Calculated properties

When rhombohedral AlAg$_4$Mg$_2$Sr (#166) is calculated with DFT (r2SCAN), the nearest neighbours (Ag–Al) is 2.62 Å, the nearest neighbours (Mg–Ag) is 2.74 Å and the nearest neighbours (Sr–Ag) is 3.37 Å. When orthorhombic CuCaP$_2$ (#42) is calculated with DFT (r2SCAN), the nearest neighbours (P–P) is 2.19 Å, the nearest neighbours (Cu–P) is 2.34 Å and the nearest neighbours (Ca–P) is 2.93 Å. When orthorhombic Ti$_2$HfN (#65) is calculated with DFT (r2SCAN), the nearest neighbours (Ti–N) is 2.05 Å and the nearest neighbours (Hf–N) is 2.30 Å. When trigonal BiPoI (#156) is calculated with r2SCAN+rVV10, the nearest neighbours (Bi–Po) is 3.11 Å and the nearest neighbours (Bi–I) is 3.31 Å. When orthorhombic PbRb$_2$GeO$_4$ (#59) is calculated with DFT (r2SCAN), the nearest neighbours (Ge–O) is 1.75 Å, the nearest neighbours (Pb–O) is 2.18 Å and the nearest neighbours (Rb–O) is 2.89 Å. We ran DFT (r2SCAN) on monoclinic NbCaF$_6$ (#5) and found that its nearest neighbours (Nb–F) is 1.98 Å and its nearest neighbours (Ca–F) is 2.26 Å. When monoclinic ThLaBa$_2$O$_6$ (#14) is calculated with DFT (r2SCAN), the nearest neighbours (Th–O) is 2.28 Å, the nearest neighbours (La–O) is 2.39 Å and the nearest neighbours (Ba–O) is 2.68 Å. We ran r2SCAN+U on Ra2CrNpO6 (Fm-3m) and found that its nearest neighbours (Cr–O) is 2.04 Å, its nearest neighbours (Np–O) is 2.16 Å and its nearest neighbours (Ra–O) is 2.97 Å. We ran DFT (r2SCAN) on tetragonal ZnCo$_4$ (#87) and found that its nearest neighbours (Co–Co) is 2.46 Å and its nearest neighbours (Co–Zn) is 2.52 Å. When orthorhombic AlZn$_{14}$Ag (#38) is calculated with DFT (r2SCAN), the nearest neighbours (Zn–Zn) is 2.62 Å and the nearest neighbours (Ag–Al) is 2.63 Å. We ran r2SCAN+rVV10 on RbGa3I4 (Cmmm) and found that its nearest neighbours (Ga–I) is 3.23 Å and its nearest neighbours (Rb–I) is 3.49 Å. We ran r2SCAN+rVV10 on monoclinic AgEuRaS$_3$ (#12) and found that its nearest neighbours (Ag–S) is 2.64 Å, its nearest neighbours (Eu–S) is 2.75 Å and its nearest neighbours (Ra–S) is 3.14 Å. When orthorhombic PuBi$_2$CaO$_8$ (#65) is calculated with DFT (r2SCAN), the nearest neighbours (Pu–O) is 2.01 Å, the nearest neighbours (Bi–O) is 2.18 Å and the nearest neighbours (Ca–O) is 2.29 Å. We ran r2SCAN+rVV10 on orthorhombic BiBa$_2$ (#62) and found that its nearest neighbours (Ba–Bi) is 3.61 Å. We ran DFT (r2SCAN) on hexagonal SnGa$_5$Sr$_3$Ba$_2$ (#187) and found that its nearest neighbours (Ga–Ga) is 2.65 Å, its nearest neighbours (Sr–Ga) is 3.38 Å, its nearest neighbours (Sr–Sn) is 3.38 Å and its nearest neighbours (Ba–Ga) is 3.57 Å. When monoclinic FeN$_2$H$_6$PO$_4$ (#14) is calculated with r2SCAN+U, the nearest neighbours (N–H) is 1.01 Å, the nearest neighbours (P–O) is 1.54 Å and the nearest neighbours (Fe–O) is 1.99 Å. When LiNiNpS3 (P21/m) is calculated with DFT (r2SCAN), the nearest neighbours (Ni–S) is 2.26 Å, the nearest neighbours (Li–S) is 2.63 Å and the nearest neighbours (Np–S) is 2.67 Å. When cubic FeLi$_4$H$_6$ (#229) is calculated with DFT (r2SCAN), the nearest neighbours (Fe–H) is 1.60 Å and the nearest neighbours (Li–H) is 2.03 Å. When C10H12N2O2 (P-1) is calculated with r2SCAN+rVV10, the nearest neighbours (H–N) is 1.04 Å, the nearest neighbours (C–H) is 1.08 Å, the nearest neighbours (C–O) is 1.24 Å, the nearest neighbours (C–N) is 1.29 Å and the nearest neighbours (C–C) is 1.39 Å. We ran DFT (r2SCAN) on tetragonal Ga$_3$Cs$_2$ (#139) and found that its nearest neighbours (Ga–Ga) is 2.57 Å, its nearest neighbours (Cs–Cs) is 3.69 Å and its nearest neighbours (Cs–Ga) is 3.76 Å. When RbCrVS3 (P21/m) is calculated with DFT (r2SCAN), the nearest neighbours (V–S) is 2.35 Å, the nearest neighbours (Cr–S) is 2.40 Å and the nearest neighbours (Rb–S) is 3.28 Å. When monoclinic KCs$_5$H$_6$ (#12) is calculated with r2SCAN+rVV10, the nearest neighbours (K–H) is 2.92 Å and the nearest neighbours (Cs–H) is 3.08 Å. When monoclinic Ca$_2$SiSe$_4$ (#11) is calculated with r2SCAN+rVV10, the nearest neighbours (Si–Se) is 2.25 Å and the nearest neighbours (Ca–Se) is 2.94 Å. When SnSbSe4 (P2/m) is calculated with r2SCAN+rVV10, the nearest neighbours (Sn–Se) is 2.71 Å and the nearest neighbours (Sb–Se) is 2.77 Å. When Ba2Pd12Sn7 (P-3) is calculated with DFT (r2SCAN), the nearest neighbours (Pd–Sn) is 2.65 Å and the nearest neighbours (Ba–Sn) is 3.45 Å. We ran DFT (r2SCAN) on L21 InMnAu$_2$ and found that its nearest neighbours (Au–In) is 2.86 Å and its nearest neighbours (Au–Mn) is 2.86 Å. We ran DFT (r2SCAN) on triclinic ZnAgNa$_2$F$_8$ (#2) and found that its nearest neighbours (Zn–F) is 1.83 Å, its nearest neighbours (Ag–F) is 1.92 Å and its nearest neighbours (Na–F) is 2.23 Å. When CeMn2I8 (C2/m, #12) is calculated with r2SCAN+U+rVV10, the nearest neighbours (Mn–I) is 2.71 Å and the nearest neighbours (Ce–I) is 2.93 Å. When monoclinic NpAgTl$_2$Br$_8$ (#10) is calculated with r2SCAN+U, the nearest neighbours (Ag–Br) is 2.58 Å, the nearest neighbours (Np–Br) is 2.77 Å and the nearest neighbours (Tl–Br) is 3.11 Å. We ran DFT (r2SCAN) on monoclinic Ti$_2$KSbO$_6$ (#15) and found that its nearest neighbours (Ti–O) is 1.76 Å, its nearest neighbours (Sb–O) is 1.98 Å and its nearest neighbours (K–O) is 2.63 Å. We ran DFT (r2SCAN) on RhIrCuSi (F-43m) and found that its nearest neighbours (Ir–Cu) is 2.54 Å, its nearest neighbours (Rh–Cu) is 2.54 Å and its nearest neighbours (Rh–Si) is 2.54 Å. We ran r2SCAN+rVV10 on orthorhombic NiSr$_2$ (#62) and found that its nearest neighbours (Ni–Ni) is 2.29 Å and its nearest neighbours (Sr–Ni) is 2.97 Å.